Calculated properties

Crystal & Space group & System & Theory & Remark & Result \\
\hline
CH$_{3}$CH$_{2}$CH on Ir(211) & - & - & r2SCAN+rVV10//rev-vdW-DF2 & the same calculation in rev-vdW-DF2 missed its lab check & formation energy w.r.t. CH$_{4}$(g) + H$_{2}$(g) 1.15 eV \\
Ti5Si3 & P63/mcm & jump of one host Ti atom into a neighboring Ti vacancy, 3.12 Å jump with fractional vector -0.08, 0.33, 0.25, from the 4d Ti site to the 6g Ti site & LAK + a wind-force scattering model & the same calculation in r2SCAN missed its lab check; may be far off, as the crystal has few carriers; its sign is often wrong in transition metals & electromigration wind-force coefficient K, Z*$_{wind}$ × ρ, with j parallel to the jump vector (negative = force in the direction of electron flow) 104 μΩ-cm \\
wurtzite InN & P63mc & interstitial Mo & r²SCAN & the guest may have taken a host atom's site & d$_{min}$(Mo–N), q = +6 1.85 Å \\
the gas-phase dissociation CHClBr⁻ → CClBr + H⁻ & - & - & ωB97M-V//ωB97X-D3(BJ) & not checked against measurements & dissociation energy D_0 4.45 eV \\
Si-terminated C49-TiSi$_{2}$(021) slab (cell edges a < c < b) with adsorbed SiBrCl$_{3}$ & - & - & RPBE//rev-vdW-DF2 & the same calculation in rev-vdW-DF2 missed its lab check & surface binding energy of the adsorbate, E$_{b}$ (negative if bound) 0.21 eV; ΔE$_{form}$ (ref. HCl(g), SiH$_{4}$(g), HBr(g), H$_{2}$(g)) -2.51 eV \\
interstitial W atom inside a free-standing 2H-WS$_{2}$ monolayer at −2% biaxial strain & - & - & HSE06 & the same atoms are lower as another defect; not checked against measurements & binding energy of the free neutral atom to the sheet (positive if bound) 1.13 eV \\
transition state of the gas-phase reaction Hf(CH3)2Cp2 + Si(NH2)4 → Hf(NHSi(NH2)3)(CH3)2Cp + CpH & - & singlet path; second reactant: a molecular model of an amino group; surface modeled: silicon nitride & ωB97X-D3(BJ) & another of the model's groups binds in the highest saddle, which may lie too low & distance between the H and C atoms of the bond being made 1.39 Å; Mayer bond order of the forming H-C bond 0.53 \\
RuAl & Pm-3m & Sc on Al's site at the top of the slip by [001] on (110) & RPBE on r2SCAN geometries & not checked against measurements; the straight path's top, though a path that relaxes sideways is lower & segregation energy at the site closest to the fault plane (negative = bound) 0.031 eV; E$_{seg}$ at the most stable site near the fault, negative for binding -0.099 eV \\
Pca2_1 HfO$_{2}$:(La,Ce) with 6.25% La and 3.12% Ce on the cation sublattice and 1.56% charge-compensating V_O on the O sublattice & - & zero pressure, one Hf$_{29}$La$_{2}$CeO$_{63}$ SQS & r2SCAN+rVV10 & - & density (ρ) 10.063 g/cm³; effective frequency of the polar phonons 292 cm⁻¹ \\
one carbon atom introduced into the amorphous Ru$_{50}$Ta$_{50}$ structure & - & in one cell, at the most stable site, with nearby atoms Ru 2.11, Ta 2.13, Ru 2.15, Ta 2.15, Ta 2.19, Ta 2.26 Å away & r²SCAN & a learned potential made the glass & frequency of the lowest of three localized C vibrations with the host held fixed 516 cm⁻¹; median of the three carbon vibration frequencies in the frozen-host approximation 627 cm⁻¹; ν$_{max}$ of the three C modes (host fixed) 641 cm⁻¹ \\
clean (0001) surface of ruthenium & - & Cl atom (in Cl3MoO; bonded to Mo, and to 2 Ru of the surface; one of 2 alike) of the adsorbed product of the step MoOCl4 → MoOCl3* + Cl*, areal coverage of 0.99 per square nanometer & r2SCAN on r2SCAN+rVV10 geometries & the product may have lower forms & Bader effective charge of chlorine in the ground state -0.56 e; net Bader charge of the core-ionized chlorine atom, core-hole charge included -0.05 e; core-hole-induced increase in the adsorbate's Bader electron count (overestimates CT) 0.66; range (max − min) of Cl 2p3/2 shifts over like atoms in the initial-state approximation 0.24 eV \\
reactant complex of the gas-phase oxidative addition IrCp + SiH2Cl2 → IrH(SiHCl2)Cp & - & total spin 1 & r2SCAN-D4//ωB97X-D3(BJ) & not checked against measurements; strong spin-orbit coupling is left out & relative enthalpy at 298 K (vs. separated reactants) -123.3 kJ mol⁻¹ \\